Simulation summary

## TiSiO4 in I4_1md
r2SCAN results
direction-averaged hole mass m_h (harmonic mean): 1.562 m_0
frequency of the highest optical mode at Γ in the computed cell: 896.1 cm^-1

## KNaLiAlH6 in F-43m
TASK results
direction-averaged hole mass m_h (harmonic mean): 0.763 m_0

## Na2AgF3 in Immm
r2SCAN results
direction-averaged hole mass m_h (harmonic mean): 2.013 m_0

## SrSnSO6 in P312
r2SCAN results
remark: doubtful
direction-averaged hole mass m_h (harmonic mean): 4.586 m_0

## Cu2CdSiS2Se2 in Fmm2
r2SCAN results
direction-averaged hole mass m_h (harmonic mean): 0.458 m_0

## ordered Mg0.8Zn0.2O in R-3m
SCAN results
direction-averaged hole mass m_h (harmonic mean): 1.237 m_0

## In2PbBr6 in R3
r2SCAN+D3(BJ) results
direction-averaged hole mass m_h (harmonic mean): 1.339 m_0

## ordered ZnS0.4Se0.2Te0.4 in I-4m2
r2SCAN results
direction-averaged hole mass m_h (harmonic mean): 0.323 m_0